Simulation summary

Within HSE06 on r2SCAN geometries, an O atom (bonded to 2 In and 2 Zn; 2.90 Å from the defect) at an O vacancy holding two H (charge 0; as two H on metals; the missing O was bonded to 4 In; nearest metals In at 2.3 Å, In at 2.6 Å, In at 2.6 Å, In at 2.8 Å and Zn at 3.0 Å) in non-crystalline In-Zn oxide of metal composition In:Zn = 1:2 (remark: such values missed their lab check; a learned potential made the glass) is found to have a ¹⁷O quadrupolar coupling constant C_Q of -2.02 MHz.
Within r2SCAN, an O atom (bonded to 2 Ga and 1 Zn; 3.63 Å from the defect) at an O vacancy (charge +2; the missing O was bonded to 1 In and 2 Zn; nearest metals Zn at 2.2 Å, In at 2.4 Å, Zn at 3.0 Å, Ga at 3.1 Å and Ga at 3.2 Å) in low-density a-InGaZnO4 (ρ = 5.24 g/cm³) (remark: such values missed their lab check; a learned potential made the glass) is found to have a ¹⁷O quadrupolar coupling constant C_Q of 5.49 MHz and an electric field gradient asymmetry parameter of 0.27.
An O atom (bonded to 2 In, 1 Ga and 1 Zn; 3.60 Å from the defect) at interstitial H (charge -1; as a hydroxyl; nearest metals Ga at 2.4 Å, Ga at 2.6 Å, Zn at 2.6 Å, In at 2.7 Å and In at 2.8 Å) in non-crystalline In–Ga–Zn oxide with [In]:[Ga]:[Zn] = 5:1:3 was studied in HSE06 on r2SCAN geometries (remark: such values missed their lab check; a learned potential made the glass; it may ionize in a larger cell; metals trap two of the electrons, and in HSE06 such forms are almost never as stable as charge +1; includes a lasting rearrangement of the glass), where its ¹⁷O quadrupolar coupling constant C_Q equals 2.55 MHz.
Within LAK on r2SCAN geometries, an O atom (bonded to 1 In and 3 Zn; 2.68 Å from the defect) at an O vacancy (charge 0; the missing O was bonded to 1 In, 1 Ga and 2 Zn; nearest metals Ga at 1.7 Å, In at 1.9 Å, Zn at 2.4 Å, Zn at 2.9 Å and Zn at 2.9 Å) in non-crystalline In–Ga–Zn oxide with [In]:[Ga]:[Zn] = 3:1:2 (remark: such values missed their lab check; a learned potential made the glass; includes a lasting rearrangement of the glass) is found to have a ¹⁷O quadrupolar coupling constant C_Q of -1.14 MHz.
Within r2SCAN, an O atom (bonded to 1 In and 2 Zn; 3.35 Å from the defect) at an O vacancy (charge +2; the missing O was bonded to 1 In, 1 Ga and 1 Zn; nearest metals In at 2.3 Å, Zn at 2.5 Å, Ga at 2.7 Å, In at 3.4 Å and In at 3.5 Å) in non-crystalline In–Ga–Zn oxide with [In]:[Ga]:[Zn] = 1:1:4 (remark: such values missed their lab check; a learned potential made the glass; the sign means little, as η is near 1) is found to have a ¹⁷O quadrupolar coupling constant C_Q of 3.69 MHz and an electric field gradient asymmetry parameter of 0.90.
Within r2SCAN, an O atom (bonded to 2 In and 1 Ga; to 2 In and 2 Ga without the defect; 2.52 Å from the defect) at interstitial H (charge -1; as a hydroxyl; nearest metals Ga at 2.3 Å, In at 2.6 Å, Ga at 2.7 Å, In at 3.0 Å and Ga at 3.5 Å) in amorphous In-Ga oxide (In:Ga = 2:1) (remark: such values missed their lab check; a learned potential made the glass; it may ionize in a larger cell; metals trap two of the electrons, and in HSE06 such forms are almost never as stable as charge +1; includes a lasting rearrangement of the glass) is found to have a ¹⁷O quadrupolar coupling constant C_Q of 5.11 MHz and an electric field gradient asymmetry parameter of 0.44.
An O atom (of a hydroxyl; neighbours Zn at 2.00 Å (which has 5 O), In at 2.18 Å (6 O), In at 2.25 Å (6 O); H at 1.007 Å; 1.01 Å from the defect) at interstitial H (charge +1; as a hydroxyl; nearest metals Ga at 2.4 Å, In at 2.5 Å, Zn at 2.6 Å, In at 2.6 Å and Zn at 3.0 Å) in non-crystalline In–Ga–Zn oxide with [In]:[Ga]:[Zn] = 2:1:1 was studied in HSE06 on r2SCAN geometries (remark: such values missed their lab check; a learned potential made the glass), where its ¹⁷O quadrupolar coupling constant C_Q equals -3.90 MHz and its electric field gradient asymmetry parameter equals 0.39.
Within HSE06 on r2SCAN geometries, an O atom (bonded to 3 In and 1 Ga at 1.92 to 2.27 Å) in non-crystalline In–Ga–Zn oxide with [In]:[Ga]:[Zn] = 4:2:3 (sample 3, generated by quenching, no defect introduced) (remark: such values missed their lab check; a learned potential made the glass) is found to have a ¹⁷O quadrupolar coupling constant C_Q of -2.06 MHz.
Within HSE06 on r2SCAN geometries, an O atom (neighbours Ga at 1.89 Å (which has 4 O), Zn at 2.17 Å (4 O), In at 2.18 Å (5 O), In at 2.32 Å (5 O); 2.42 Å from the defect) at an O vacancy (charge +2; the missing O was bonded to 2 In, 1 Ga and 1 Zn; nearest metals Zn at 1.9 Å, In at 2.3 Å, In at 2.5 Å, Ga at 2.5 Å and Ga at 3.6 Å) in non-crystalline In–Ga–Zn oxide with [In]:[Ga]:[Zn] = 10:1:1 (remark: such values missed their lab check; a learned potential made the glass) is found to have a ¹⁷O quadrupolar coupling constant C_Q of -3.25 MHz and an electric field gradient asymmetry parameter of 0.21.
An O atom (bonded to 1 In and 2 Zn; 2.74 Å from the defect) at an O vacancy holding one H (charge -1; as H on metal; the missing O was bonded to 1 In and 2 Ga; nearest metals Ga at 1.5 Å, Ga at 1.7 Å, In at 2.7 Å, Zn at 3.1 Å and In at 3.5 Å) in non-crystalline In–Ga–Zn oxide with [In]:[Ga]:[Zn] = 1:3:2 was studied in r2SCAN (remark: such values missed their lab check; a learned potential made the glass; metals trap two of the electrons, and in HSE06 such forms are almost never as stable as charge +1), where its ¹⁷O quadrupolar coupling constant C_Q equals 4.83 MHz and its electric field gradient asymmetry parameter equals 0.56.
An O atom (bonded to 3 In and 1 Zn; 2.37 Å from the defect) at an O vacancy holding one H (charge -1; as H on metal; the missing O was bonded to 3 In and 1 Zn; nearest metals In at 1.7 Å, In at 2.3 Å, In at 2.5 Å, In at 2.5 Å and Zn at 3.5 Å) in non-crystalline In-Zn oxide of metal composition In:Zn = 1:1 was studied in LAK on r2SCAN geometries (remark: such values missed their lab check; a learned potential made the glass; it may ionize in a larger cell; metals trap two of the electrons, and in HSE06 such forms are almost never as stable as charge +1), where its ¹⁷O quadrupolar coupling constant C_Q equals -2.49 MHz.
Within HSE06 on r2SCAN geometries, an O atom (bonded to 1 In and 3 Zn; 2.70 Å from the defect) at an O vacancy (charge +2; the missing O was bonded to 2 In and 2 Zn; nearest metals Zn at 2.1 Å, In at 2.1 Å, In at 2.5 Å, Zn at 2.7 Å and Zn at 3.3 Å) in non-crystalline In–Ga–Zn oxide with [In]:[Ga]:[Zn] = 1:1:2 (remark: such values missed their lab check; a learned potential made the glass) is found to have a ¹⁷O quadrupolar coupling constant C_Q of -2.24 MHz.
Within HSE06 on r2SCAN geometries, an O atom (bonded to 4 In; 3.45 Å from the defect) at an O vacancy (charge 0; the missing O was bonded to 1 In, 1 Ga and 2 Zn; nearest metals Zn at 1.5 Å, Ga at 1.7 Å, In at 1.9 Å, Zn at 2.6 Å and Zn at 3.6 Å) in non-crystalline In–Ga–Zn oxide with [In]:[Ga]:[Zn] = 2:1:2 (remark: such values missed their lab check; a learned potential made the glass) is found to have a ¹⁷O quadrupolar coupling constant C_Q of -2.70 MHz.
An O atom (bonded to 1 In and 2 Ga; 3.22 Å from the defect) at an O vacancy (charge +2; the missing O was bonded to 4 Ga; nearest metals Ga at 2.1 Å, Ga at 2.1 Å, Ga at 2.1 Å, Ga at 2.2 Å and Ga at 3.3 Å) in amorphous In-Ga oxide (In:Ga = 1:2) was studied in r2SCAN (remark: such values missed their lab check; a learned potential made the glass), where its ¹⁷O quadrupolar coupling constant C_Q equals 4.57 MHz and its electric field gradient asymmetry parameter equals 0.26.
Within HSE06 on r2SCAN geometries, an O atom (bonded to 1 In and 3 Zn; 3.06 Å from the defect) at an O vacancy holding one H (charge -1; as H on metal; the missing O was bonded to 1 In and 3 Zn; nearest metals In at 1.4 Å, Zn at 1.8 Å, Zn at 2.1 Å, Zn at 2.7 Å and Zn at 3.3 Å) in amorphous In-Zn oxide (In:Zn = 1:3) (remark: such values missed their lab check; a learned potential made the glass; it may ionize in a larger cell; metals trap two of the electrons, and in HSE06 such forms are almost never as stable as charge +1) is found to have a ¹⁷O quadrupolar coupling constant C_Q of -1.37 MHz.
An O atom (bonded to 3 In and 1 Zn; 3.98 Å from the defect) at interstitial H (charge +1; as a hydroxyl; nearest metals In at 2.4 Å, In at 2.8 Å, Zn at 2.8 Å, In at 2.8 Å and In at 2.9 Å) in non-crystalline In–Ga–Zn oxide with [In]:[Ga]:[Zn] = 3:1:1 was studied in LAK on r2SCAN geometries (remark: such values missed their lab check; a learned potential made the glass), where its ¹⁷O quadrupolar coupling constant C_Q equals 2.25 MHz.
An O atom (bonded to 3 Ga; 2.98 Å from the defect) at an O vacancy (charge 0; the missing O was bonded to 3 Ga; nearest metals Ga at 1.5 Å, Ga at 1.8 Å, Ga at 2.1 Å, Ga at 3.2 Å and Ga at 3.5 Å) in non-crystalline In-Ga oxide of metal composition In:Ga = 1:5 was studied in LAK on r2SCAN geometries (remark: such values missed their lab check; a learned potential made the glass), where its ¹⁷O quadrupolar coupling constant C_Q equals 6.81 MHz.
An O atom (bonded to 3 Zn; to 1 In and 2 Zn without the defect; 2.94 Å from the defect) at an O vacancy holding one H (charge -1; as H on metal; the missing O was bonded to 1 In, 1 Ga and 2 Zn; nearest metals Ga at 1.9 Å, Zn at 2.0 Å, Zn at 2.3 Å, In at 2.9 Å and Zn at 3.5 Å) in non-crystalline In–Ga–Zn oxide with [In]:[Ga]:[Zn] = 1:3:6 was studied in r2SCAN (remark: such values missed their lab check; a learned potential made the glass; it may ionize in a larger cell; metals trap two of the electrons, and in HSE06 such forms are almost never as stable as charge +1), where its ¹⁷O quadrupolar coupling constant C_Q equals 5.17 MHz and its electric field gradient asymmetry parameter equals 0.71.